NaAlPoTe [Ima2, No. 46] by vdW-DF-C09 => ΔE_mix vs. I4/mcm NaAlPo₂ and I4/mcm NaAlTe₂ 3.488 meV per atom